Simulation summary

Si-O bond breaking by F⁻(aq) in SiO2 modeled as a Si(OSiH3)F2-OSiH3 cluster (3 added explicit waters, c(etchant) = 1 mol/L, along the associative path) was studied in r²SCAN-D4/SMD//B3LYP-D4 (remark: this method missed its lab check; the change with temperature is unreliable), where its log10 of the Eyring rate constant per bond (s⁻¹) at 80 °C and 1 M etchant equals 6.1. Lu-substituted wurtzite GaN (50% cation-site substitution) (stress-free, single Ga24Lu24N48 special quasirandom structure, collective polarization reversal through the hexagonal-BN-like intermediate) was studied in HSE06 on r²SCAN+rVV10 geometries, where its calculated VBM–CBM gap (at the transition state) equals 2.2 eV. the aqueous cleavage of the Si-N bond of Si(NH2)3-NHSiF3 (a cluster model of silicon nitride) by F⁻ (3 further explicit waters, etchant at 1 mol/L, associative path) was studied in ωB97M-V/SMD//B3LYP-D4 (remark: this method missed its lab check; ωB97M-V's Si-N barriers are far below those from measured etch rates), where its largest free energy barrier at 25 °C measured from the reactants or any preceding minimum equals 79.1 kJ/mol, its log10 of the Eyring rate constant per bond (s⁻¹) at 25 °C and 1 M etchant equals -1.1 and its common logarithm of the per-bond second-order rate constant k2 in L mol⁻¹ s⁻¹ (Eyring theory, 25 °C, infinite dilution) equals -1.1. Within transition-state theory on rev-vdW-DF2//r²SCAN+rVV10, the reaction N-H* + ZrCl4 → N-ZrCl3* + HCl on amorphous Si3N4 with 4.3 NH2 and 4.3 NH per nm² (1.16 nm² cell, gas at 10 Pa) (remark: this method missed its lab check on sticking probabilities; an unconfirmed saddle; its edge-sharing tetrahedra may be unusually reactive; one patch of a glass that a learned potential made; the slab has a lower form; with estimated vibrations) is found to have an Ea(from adsorbed state, 250 °C) in the Arrhenius rate law of 1.02 eV, a log k (base 10, k in s⁻¹) for the surface reaction from the adsorbed state at 250 °C of 2.8, a log10 of the rate constant of the reverse reaction in s⁻¹ at 250 °C of 10.7 and a log10 of the reaction probability per impingement at T = 250 °C of 0.0. The O atom (of those within 4 Å) whose 1s level changes most at an O vacancy holding one H (charge -1; with two electrons trapped on metals) in amorphous In-Ga-Zn oxide (In:Ga:Zn = 2:3:1) was studied in r²SCAN ΔSCF (remark: not checked against measurements; a learned potential made the glass; without the cell's charged background, about 0.2 eV higher per unit of positive charge; most sites may ionize in a larger cell; some sites include a lasting rearrangement of the glass; most sites are probably less stable than at charge +1), where its average O 1s binding energy shift of 6 sites with respect to the O average in the defect-free film equals -0.24 eV, its O 1s binding energy minus its mean over O atoms in the defect-free film, lowest of 6 sites equals -0.68 eV and its O 1s core-level shift (CLS) from the mean O 1s BE of the defect-free film, maximum across 6 sites equals 0.50 eV. adsorbed SiH2OC(CH3)(CHC(CH3)(O)) on CoSi2(110) with Co/Si termination was studied in rev-vdW-DF2, where its net atoms-in-molecules (AIM) charge of the adsorbate equals -1.77 e, its work function shift on adsorption at 1 adsorbate per 1.21 nm² equals -0.74 eV and its largest harmonic frequency of the adsorbed species equals 3032 cm⁻¹. The reaction B-O + NH3 → B-NH2 + H-O of one molecule with one B-O bond in BSG oxide with a 4:15 B-to-Si atomic ratio (simulation cell Si30B8O72) (one site chosen for a low-lying TS, bond length 1.36 Å, attacked B neighbors: 3 O, leaving O neighbors: 1 B + 1 Si, B–O–Si angle: 141°) was studied in r²SCAN on r²SCAN+rVV10 geometries (remark: not checked against measurements; the glass is a bond-switching model), where its energy of the pre-reaction complex relative to the gas-phase molecule and the bare glass equals -0.83 eV. Within r²SCAN+rVV10, B2H6 on an amorphous Al2O3 film surface with [OH] = 7.2 nm⁻² (undissociated, 0.90 molecules/nm²) (remark: one small patch, and a learned potential made the glass; the surface is metastable, as it has a lower form; at best metastable, as a reacted form is lower in r2SCAN+rVV10) is found to have a minimum nonbonded H(ads)···O(surf) distance of 2.33 Å and a largest change in B–H bond distance upon adsorption of 0.020 Å. Within DD-PBE0 on r²SCAN geometries, an extra In atom in organosilicate glass (SiCOH) with two methyl groups to three Si (mean over cells' lowest sites) (remark: not checked against measurements; the glass is a bond-switching model) is found to have an E(2+/1+) - E_VBM of 1.81 eV and an E(1+/0) - E_VBM of 6.85 eV. polar Pca2₁ ZrO2 containing Ca on 3.12% of cation sites together with compensating O-site vacancies on 1.56% of O sites ((111) film, 0% biaxial strain, Zr31CaO63 SQS cell, single domain, axis 1 = long axis, axis 3 ∥ P (fluorite reference)) was studied in r²SCAN+rVV10 (remark: not checked against measurements), where its piezoelectric strain coefficient d33,f of a clamped thin film, normal to the film plane equals -2.34 pm/V. Within LAK on r²SCAN geometries, an O atom (bonded to 2 In, 1 Ga and 1 Zn at 1.90 to 2.22 Å) in amorphous InGaZnO4 of low density (5.53 g/cm³) (defect-free, quenched sample 6) (remark: such values missed their lab check; a learned potential made the glass) is found to have a nuclear quadrupole coupling constant C_Q of ¹⁷O of 2.56 MHz. the splitting of surface-bound HF into fluorine and hydrogen adatoms on the (0001) face of ruthenium precovered with 9.8 oxygen atoms per square nanometer (1.02 nm² of surface per periodic cell) was studied in RPBE//rev-vdW-DF2, where its activation energy from the adsorbed reactant equals 1.05 eV, its Ea of the reverse step, with the products adsorbed apart as the reference equals 0.78 eV and its energy of the activated complex relative to the reactant in the gas phase equals 1.05 eV. An In atom (bonded to 5 O at 2.07 to 2.17 Å) (the higher in coupling of 2 such) in amorphous In-Ga-Zn oxide (In:Ga:Zn = 10:1:1) (defect-free, quenched sample 2) was studied in r²SCAN with semicore states (remark: such values missed their lab check, which had only other elements; a learned potential made the glass), where its ¹¹⁵In quadrupolar coupling constant C_Q equals 270 MHz. Within r²SCAN + Boltzmann transport with a constant mean free path, Zr2Zn (I4/mmm) (r2SCAN structure) (remark: this method missed its lab check; the lattice has imaginary phonons at 295 K in one or more functionals) is found to have a Hall carrier concentration nH at 295 K (from the magnitude of the mean RH) of 4.11 ×10²² cm⁻³ and a carrier Hall mobility normalised to a mean free path of 1 nm at 295 K of 1.28 cm²/Vs. the gas-phase protolysis Al(CH3)3 + H2O2 → Al(CH3)2(OOH) + CH4 was studied in PBE0-D3(BJ)//ωB97X-D3(BJ), where its enthalpy of reaction at 298 K equals -149.0 kJ/mol. Within PBEsol, the tetragonal polymorph of ZrO2 (P42/nmc) with 6.25% of its cation sites taken by Sc and 3.12% by Mo (fully relaxed, single Zr29Sc2MoO64 SQS) (remark: not checked against measurements) is found to have a pseudocubic lattice parameter, shortest axis of 5.068 Å, an intermediate pseudo-cubic cell parameter of 5.069 Å and a long-axis lattice parameter of the pseudocubic cell of 5.168 Å.